Computed values

| crystal | symmetry | system | theory | result |
|---|---|---|---|---|
| ordered GaSb₀.₂₅As₀.₇₅ | Pmn2₁, #31 | - | r²SCAN+rVV10 | ΔH_f -0.35 eV per atom |
| Sr3ScRhO6 | R-3c | ion: Cu, by: interstitial, directions: 1 | r²SCAN (on a learned potential's structures, which DFT didn't relax again where its forces were small, with any size correction from that potential's own relaxations) | Cu interstitial migration barrier 0.87 eV |
| LaNi4In | F-43m | - | r²SCAN | density ρ 8.91 g/cc; E_hull (compound itself excluded from the hull) 45 meV per atom; E_coh 4.40 eV per atom; total density of states (TDOS) at E_F 0.50 per eV per atom |
| CsSbF₆ (cesium hexafluoroantimonate) | R-3, #148 | - | r²SCAN+rVV10 | calculated band gap 6.35 eV |